clean Mo(110) surface, surface Mo atom (bonded to H and 10 Mo, and to C of the adsorbate; level with the adsorbate-free surface's top heavy atom) beside intact adsorbed C2H4, surface concentration Γ = 0.89 nm⁻²; r²SCAN+rVV10 (remark: at best metastable, as a reacted form is lower); bond length d(Mo-H): 2.04 Å; d_min(Mo–Mo): 2.66 Å; longest Mo-Mo bond distance: 3.13 Å; r(Mo_surf–C_ads): 2.37 Å